{"formula": "4H-SiC", "case": "pair made of a F atom occupying a C lattice site and a missing Si atom, most favourable atomic arrangement for each defect charge", "xc": "DFT-HSE06", "remark": "not checked against measurements", "min eig(Pij), elastic dipole tensor, q = +1, EF − E_VBM = 0 (positive for expansion) [eV]": 2.1, "intermediate principal value of the elastic dipole tensor (positive = expansive) for charge state +1, Fermi level at the VBM [eV]": 3.0, "largest principal value of the elastic dipole tensor in charge state +1 with the Fermi level at the VBM (positive for lattice expansion) [eV]": 8.4}
{"formula": "monoclinic HfO2", "case": "S atom occupying an O lattice site, most favourable atomic arrangement for each defect charge", "xc": "DFT-HSE06", "remark": "the supercell may bias an open shell's anisotropy; not checked against measurements", "min eig(Pij), elastic dipole tensor, q = -1, EF − E_VBM = 0 (positive for expansion) [eV]": 1.4, "intermediate principal value of the elastic dipole tensor (positive = expansive) for charge state -1, Fermi level at the VBM [eV]": 11.3, "largest principal value of the elastic dipole tensor in charge state -1 with the Fermi level at the VBM (positive for lattice expansion) [eV]": 22.2}
{"formula": "α-Al2O3", "case": "C atom occupying an Al lattice site, most favourable atomic arrangement for each defect charge", "xc": "DFT-HSE06", "remark": "the supercell may bias an open shell's anisotropy; not checked against measurements", "P_min (q = 0), lowest principal value of the elastic dipole tensor Pij (P > 0 for expansion) [eV]": -5.4, "intermediate eigenvalue of the elastic dipole tensor in charge state 0 (positive for lattice expansion) [eV]": -5.4, "highest principal component of the elastic dipole tensor, P_max (charge state 0, positive for expansion of the host) [eV]": 9.1}